Q: What does vdW-DF-cx give for Bi_Si (next to 6 Ni, 1 Ru and 6 Si) in RuNi3Si4 (R3) (on 1 of 16 sublattice sites) (remark: doubtful: it includes the strain energy of another functional's geometry)?
A: The substitutional energy is 3.29 eV.